Simulation summary

Q: What does r²SCAN give for a (10-11) slab of AgCu8 [#148] (7.6 Å film)?
A: The electronic density of states near the Fermi level (within about 0.2 eV) is 0.326 states/eV per atom.

Q: What does HISS+SOC give for a (101)-cut slab of HfPt2 (about 13 Å thick ({301} on the underlying tetragonal axes))?
A: The electronic density of states near the Fermi level (within about 0.2 eV) is 0.319 states/eV per atom.

Task: estimate the r²SCAN result for a (10-11)-cut slab of B2Zr (about 13 Å thick).
Answer: electronic density of states near the Fermi level (within about 0.2 eV) 0.202 states/eV per atom

Q: What does r²SCAN give for a (100) slab of AuCuZn2 [#59] (6.6 Å film) (remark: doubtful)?
A: The electronic density of states near the Fermi level (within about 0.2 eV) is 0.353 states/eV per atom.

Task: estimate the r²SCAN+SOC result for a (100) slab of PtSnTe [#29] (13.0 Å film).
Answer: electronic density of states near the Fermi level (within about 0.2 eV) 0.344 states/eV per atom

Task: estimate the TM result for Nb5V [#12].
Answer: electronic density of states near the Fermi level (within about 0.2 eV) 1.563 states/eV per atom

Task: estimate the GGA-PBEsol result for a (110) slab of PtRh2V3 [#123] (7.6 Å film).
Answer: electronic density of states near the Fermi level (within about 0.2 eV) 1.340 states/eV per atom

Q: What does r²SCAN give for a (110) slab of AuCrPd3 [#15] (8.6 Å film) (remark: not the ground state)?
A: The electronic density of states near the Fermi level (within about 0.2 eV) is 0.853 states/eV per atom, the spin polarization ratio near the Fermi energy is 60.61 % and the largest single-site spin moment (m_max) is 3.751 Bohr magnetons.

Q: What does GGA-PBEsol give for HfZrCS [R3m]?
A: The electronic density of states near the Fermi level (within about 0.2 eV) is 0.098 states/eV per atom, the Hill-averaged shear modulus G_H is 132.6 GPa, the Young's modulus E in the Hill approximation is 321.1 GPa, the elastic stiffness coefficient c11 is 338.6 GPa, the elastic stiffness coefficient c12 is 89.61 GPa and the elastic stiffness coefficient c13 is 115.2 GPa.

Q: What does GGA-PBEsol give for the (110) surface of TaPd [P4/mmm] (5.9 Å film)?
A: The electronic density of states near the Fermi level (within about 0.2 eV) is 0.755 states/eV per atom.

Q: What does GGA-PBEsol give for the (11-20) surface of Hf2GaN [R-3m] (6.4 Å film)?
A: The electronic density of states near the Fermi level (within about 0.2 eV) is 0.560 states/eV per atom.

Task: estimate the r²SCAN result for a (110) slab of Ba3Ga4Si2 [#12] (16.2 Å film).
Answer: electronic density of states near the Fermi level (within about 0.2 eV) 0.444 states/eV per atom

Q: What does GGA-PBEsol give for a (100) slab of AgCu2Mg [#139] (7.7 Å film) (remark: doubtful)?
A: The electronic density of states near the Fermi level (within about 0.2 eV) is 0.316 states/eV per atom.

Q: What does r²SCAN+rVV10 give for CV3 [#63]?
A: The electronic density of states near the Fermi level (within about 0.2 eV) is 0.480 states/eV per atom.

Task: estimate the PBEsol+D3(BJ) result for a (110) slab of ordered InP0.5As0.5 [#123] (13.9 Å film).
Answer: electronic density of states near the Fermi level (within about 0.2 eV) 0.658 states/eV per atom

Task: estimate the GGA-PBEsol result for a (001) slab of Au4Si [#20] (11.7 Å film).
Answer: electronic density of states near the Fermi level (within about 0.2 eV) 0.331 states/eV per atom